Simulation summary

formula  symmetry  case  method  result
orthorhombic Co4Ni  Immm, #71  (100) biaxial strain, ε = +1%  PBEsol  longest Ni–neighbour distance in the first coordination sphere 2.475 angstrom; out-of-plane strain ε_⊥ for the (100) orientation -0.641 %
Ni10SnSiSe4  Cmmm  -  r²SCAN+rVV10  longest Ni–neighbour distance in the first coordination sphere 2.652 angstrom
monoclinic Fe3Ni  P2/m, #10  uniaxially strained by -1% along [100]  PBEsol  longest Ni–neighbour distance in the first coordination sphere 2.444 angstrom; average lateral strain 0.177 %
orthorhombic PtGe3Ni2Si3  Amm2, #38  pressure: 8 GPa  r²SCAN  longest Ni–neighbour distance in the first coordination sphere 2.753 angstrom; dilatation ΔV/V -6.766 %
orthorhombic CuNiO2  Pmmm, #47  uniaxially strained by -1% along [010]  r²SCAN  longest Ni–neighbour distance in the first coordination sphere 1.877 angstrom; average lateral strain 0.229 %
orthorhombic Fe7Ni  Pmmm, #47  -  PBEsol  longest Ni–neighbour distance in the first coordination sphere 2.437 angstrom
orthorhombic RuNiCu  Imm2, #44  pressure: 5 GPa  r²SCAN  longest Ni–neighbour distance in the first coordination sphere 2.611 angstrom; dilatation ΔV/V -2.044 %
orthorhombic Ru2CoNiSi4  Cmmm, #65  -  r²SCAN  longest Ni–neighbour distance in the first coordination sphere 2.477 angstrom
orthorhombic MnPt4CoNi3  Imm2, #44  -  PBEsol  longest Ni–neighbour distance in the first coordination sphere 2.738 angstrom
monoclinic Ru5NiSi6  C2/m, #12  uniaxially strained by +2% along [010]  r²SCAN  longest Ni–neighbour distance in the first coordination sphere 2.509 angstrom; average lateral strain -0.693 %
monoclinic Pd6MnNiS8  P2/m, #10  uniaxially strained by -0.5% along [100]  r²SCAN  longest Ni–neighbour distance in the first coordination sphere 2.204 angstrom; average lateral strain 0.168 %
monoclinic PtNiSi2  Pm, #6  (001) biaxial strain, ε = -1.6%  r²SCAN  longest Ni–neighbour distance in the first coordination sphere 2.863 angstrom; out-of-plane strain ε_⊥ for the (001) orientation 1.633 %
Fe2PtNi5  Cmmm  +1.5% biaxial strain in the (001) plane  PBEsol  longest Ni–neighbour distance in the first coordination sphere 2.667 angstrom; out-of-plane strain ε_⊥ for the (001) orientation -1.802 %
monoclinic PdNi7Si8  Cm, #8  (010) biaxial strain, ε = -1%  r²SCAN  longest Ni–neighbour distance in the first coordination sphere 2.715 angstrom; out-of-plane strain ε_⊥ for the (010) orientation 1.288 %
orthorhombic MnCoNi2  Pmmm, #47  -  PBEsol  longest Ni–neighbour distance in the first coordination sphere 2.523 angstrom
NbWRuNi5  Pmm2  -2% biaxial strain in the (001) plane  r²SCAN  longest Ni–neighbour distance in the first coordination sphere 2.663 angstrom; out-of-plane strain ε_⊥ for the (001) orientation 2.446 %